{"formula": "PbPt2Y", "sg": "P6_3/mmc", "case": "compare: mixture", "xc": "LDA", "calculated LDA band gap [eV]": 0.00}
{"formula": "CuSi2Zr", "sg": "P4/nmm", "case": "compare: mixture", "xc": "LDA", "calculated LDA band gap [eV]": 0.00}
{"formula": "S-phase Al2CuMg", "case": "compare: elements", "xc": "LDA", "calculated LDA band gap [eV]": 0.00}
{"formula": "CaS·2H2O", "sg": "P4mm", "case": "compare: mixture", "xc": "LDA", "calculated LDA band gap [eV]": 3.56}
{"formula": "Li2Fe4S7", "sg": "P1", "case": "compare: mixture", "xc": "LDA", "calculated LDA band gap [eV]": 0.00}
{"formula": "Cd2O7Pt2", "sg": "Fd-3m", "case": "compare: mixture", "xc": "LDA", "calculated LDA band gap [eV]": 0.00}
{"formula": "Ca2Sn2Si3O12", "sg": "I41/acd", "case": "compare: mixture", "xc": "LDA", "calculated LDA band gap [eV]": 3.58}
{"formula": "PRhTa", "sg": "Pnma", "case": "compare: mixture", "xc": "LDA", "calculated LDA band gap [eV]": 0.00, "experiment": "band gap 0 eV (C37 (Co2Si type), a metal, no gap)"}